Computed values

NiPd₂Sn₄ (R3̄m, No. 166), +4.5% [11̄00] uniaxial strain by HSE06 hybrid DFT -> volume per atom 20 Å³ per atom
NaLaTi2O6 (R3) by HSE06+BSE (remark: doubtful) -> binding energy of the lowest Q = 0 exciton 0.521 eV, n(589 nm) with excitonic effects 2.482
AlFeSn (I4mm, No. 107) by SCAN -> magnetic moment 0.3 μB/atom
Bi2Se2Te (Pm) by GFN1-xTB (tight binding) -> bulk modulus B 47 GPa
InO₄W (Cmmm, No. 65), +1% [010] uniaxial strain by DFT (PBEsol) -> density of states within about 0.2 eV of the Fermi energy 0.222 states/eV per atom, strain energy per atom 0.879 meV atom⁻¹, uniaxial stress σ (positive in tension) 2.558 GPa
HfTa2Mn3 (I4/mmm), I4/mmm order with 67% unlike pairs by DFT (PBEsol) -> volume per atom 14 Å³ per atom
Ti8MnWCo2 (C2/m), +1.5% shear strain between [100] and [010] by r2SCAN meta-GGA -> density of states within about 0.4 eV of the Fermi energy 1.202 states/eV per atom, strain energy per atom 0.910 meV atom⁻¹, shear stress σs 1.329 GPa
CoC₄N₂H₄F₂ (Cmmm, No. 65) by HSE06 hybrid DFT (remark: not the ground state) -> computed band-gap energy 2.2 eV
Al₈CoMo₂Pt (R3, No. 146) by DFT-LDA -> computed band-gap energy 0.0 eV
LaLi5 (F-43m) by DFT (PBEsol) -> volume per atom 23 Å³ per atom
GaAl3N2P2 (P3m1) by r2SCAN meta-GGA -> ΔEf -0.7 eV atom⁻¹
As₄B₃Bi₂Ga₃ (P3m1, No. 156) by DFT (PBEsol) -> ΔEf 0.3 eV atom⁻¹
K2Ge2Br4ICl (Pm) by DFT (PBEsol) (remark: doubtful) -> me* 0.38 m_0
La4InGaN2 (P-6m2) by HSE06 hybrid DFT -> ΔEf -0.8 eV atom⁻¹
MgLi2SiS4 (I-42m) by DFT (PBEsol) -> ΔEf -1.2 eV atom⁻¹
Pt10SeS7 (P1) by HSE06 hybrid DFT (remark: doubtful: it includes the strain energy of another functional's geometry) -> ΔEf -0.4 eV atom⁻¹
Al₃B₃Ga₂N₈ (P6̄m2, No. 187) by HSEsol -> computed lowest direct bandgap 2.797 eV, median optical transition energy 8.794 eV
GaMgZn₂ (Pmma, No. 51), +1% [001] uniaxial strain by MACE-MPA-0 (machine-learned potential) -> volume per atom 17 Å³ per atom
B₂CoMo (Pnma, No. 62) by SevenNet-l3i5 (machine-learned potential) -> GH 83.97 GPa, VRH-averaged elastic modulus E 230.6 GPa, Poisson's ratio from the Hill-averaged bulk and shear moduli 0.373, longitudinal sound velocity vl (polycrystalline) 7.239 km s⁻¹, transverse elastic wave velocity in the polycrystal 3.257 km s⁻¹, elastic Debye temperature θD 520.9 K
InSiO3 (P-31m), on the lattice of InGeO3 by HSE06 hybrid DFT -> computed lowest direct bandgap 2.679 eV, directional harmonic mean hole mass ⟨1/mh*⟩⁻¹ 1.001 m_0
CaO₃Sb (R3̄, No. 148) by HSE06 hybrid DFT (remark: doubtful) -> directional harmonic mean hole mass ⟨1/mh*⟩⁻¹ 1.208 m_0
FeMn₄Pt₄ (I4/mmm, No. 139) by PET-OMat-S (machine-learned potential) -> GH 108.1 GPa, VRH-averaged elastic modulus E 276.2 GPa, elastic constant C11 378.7 GPa, elastic constant C12 114.5 GPa, elastic constant C13 153.0 GPa, elastic constant C33 272.0 GPa
C10H20N6NiO8S2 (P-1), at 1 GPa by rVV10 -> longest S–X distance (X = first-shell neighbor) 1.732 Å, relative volume variation -3.961 %
Co₇Ni₂Y₃ (R3̄m, No. 166) by r2SCAN meta-GGA -> density of states within about 0.4 eV of the Fermi energy 0.951 states/eV per atom, spin polarisation of the electronic states near the Fermi level -58.94 %, maximum atom-resolved spin moment 1.697 μB